First-principles data

r²SCAN run on Y2Rh6SiB in Fm-3m finished: reflectance (450 nm) = 54 %, reflectance (550 nm) = 61 %, reflectance (633 nm) = 57 %, reflectance (650 nm) = 58 %
r²SCAN run on Y3RhPt2InGe2 in Amm2 finished: interband ε2 (0.5 eV) = 34, interband ε2 (0.75 eV) = 19, interband ε2 (1 eV) = 12, interband ε2 (1.25 eV) = 17, interband ε2 (1.5 eV) = 19, interband ε2 (2 eV) = 17
r²SCAN run on Ca2IrZn in Amm2 finished: interband ε2 (3 eV) = 9.2, interband ε2 (5 eV) = 3.9
r2SCAN+rVV10 run on triclinic CdSb2F12 in P-1, #2 finished: hole mass (at 11° from [101]) = 12 m_e, hole mass (at 17° from the normal to the bc plane) = 14 m_e, hole mass (at 30° from [1−1−1]) = 26 m_e